β-Si₃N₄(0001) slab terminated by 6.0 NH₂ and 6.0 NH per square nanometer of surface, N atom (in C7H13N2Zr; bonded to 2 H and Zr; donating an H bond to N) of the adsorbed product of the step N-Zr(C5H5)(NMe2)2* + NH3 → N-Zr(C5H5)(NH2)(NMe2)* + HNMe2 (earlier: ZrCp(NMe2)3 binds at N-H and loses NMe2 as HNMe2), 0.67 nm⁻² coverage by HSE06 ΔSCF on r2SCAN+rVV10 geometries (remark: its lab check passed, but had no case like this; the product may have lower forms) => N 1s binding energy (referenced to the vacuum level of the adsorbate-free surface, calibrated to one measured line) 401.30 eV, nitrogen 1s core-electron binding energy shift (ΔCEBE) from the same level in the substrate 0.86 eV
TaC (Fm-3m), randomly placed C vacancies, 2.9 per 100 lattice sites, or 6% of the C sites by GGA-PBEsol => density 14.6 g/cm3, ΔV/V0 vs. the defect-free crystal with equal site count (uncertainty ≥ 0.5 percentage points) -0.4 %
A-lanthanum(III) oxide, Nb_La defect by r2SCAN with HSE06 band edges (remark: less sure for a partly filled d or f shell; r2SCAN misplaces the host's 4f levels; the host's gap may be too narrow) => (+2/+1) defect level above the top of the valence band 3.77 eV, (+2/+1) defect level below the bottom of the conduction band 1.51 eV, (-1/-2) defect level above the top of the valence band 4.85 eV, (-1/-2) defect level below the bottom of the conduction band 0.44 eV
trisilylamine adsorbed on bare β-Ga2O3(010), adsorbed as the whole molecule, 0.73 per square nanometre by r2SCAN+rVV10 (remark: not checked against measurements; the surface is metastable, as it has a lower form; at best metastable, as a reacted form is lower in r2SCAN+rVV10) => ΔE_ads (negative means binding) -2.19 eV